{"formula": "Ba2VI6", "sg": "P2_1/c", "xc": "r2SCAN+U+rVV10", "bulk modulus K [GPa]": 21}
{"formula": "FeGa5", "sg": "I4/mcm", "case": "(110) surface plane", "xc": "r2SCAN", "workfunction [eV]": 4.42}
{"formula": "alpha-Cs2MoO4", "xc": "a symmetry test for polarity (on r2SCAN's structure)", "intrinsic ferroelectric switching field E_sw [MV/cm]": 0}
{"formula": "Ba4TiBi4", "sg": "C2/c", "xc": "r2SCAN+rVV10", "formation energy from the elements [eV per atom]": -1.00}
{"formula": "MnRhPo", "sg": "F-43m", "xc": "r2SCAN", "G [GPa]": 28, "modulus of elasticity in tension [GPa]": 76}
{"formula": "NbIn4", "sg": "Im-3m", "case": "(110) surface plane", "xc": "r2SCAN", "adsorption energy of the undissociated H2O molecule with the r²SCAN meta-GGA [eV]": -0.79}
{"formula": "YGe3", "sg": "Cmcm", "case": "(111) surface plane", "xc": "r2SCAN", "E_surf [J/m2]": 0.98}
{"formula": "Al5O6(AsO4)", "sg": "P1", "xc": "r2SCAN", "volume [A^3/atom]": 9.7}
{"formula": "ordered BeTe0.75Se0.25", "sg": "I-42m", "xc": "r2SCAN", "volume [A^3/atom]": 21.2}
{"formula": "BaCu3Ni4(P2O7)4", "sg": "P2", "xc": "r2SCAN+U", "volume [A^3/atom]": 11.1}
{"formula": "Ni7RhAs7Se8S", "sg": "P1", "case": "(01-1) surface plane", "xc": "r2SCAN", "E_surf [J/m2]": 0.48}
{"formula": "Cs4RbLi4Te4", "sg": "I4/mmm", "xc": "r2SCAN+rVV10", "formation energy from the elements [eV per atom]": -1.14}
{"formula": "BaHfTi2N4", "sg": "P4/nmm", "xc": "PBEsol", "net magnetic moment μ [Bohr magnetons per atom]": 0.00}
{"formula": "GeS", "sg": "P6_3mc", "expt.": "GeS (Pnma): band gap = 1.8 eV (300 K)", "xc": "HSE06+D3", "computed bandgap energy [eV]": 1.89}
{"formula": "La23MoO26(O2)11", "sg": "Pm", "xc": "r2SCAN", "volume [A^3/atom]": 15.4}
{"formula": "Hg2CdZnS4", "sg": "I-42m", "xc": "HSE06", "computed direct gap E_g^dir [eV]": 1.37}